Compound  Symmetry  Case  Method  Electron effective mass [electron masses]
hafnium silicate (HfSiO4)  P21/m, #11  on the lattice of HfTiO4  DFT-PBE  0.68